Simulation summary

[revPBE] HInO₂(100) slab (Pmn2₁), 8.2 Å thick layer: electron affinity = 4.3 eV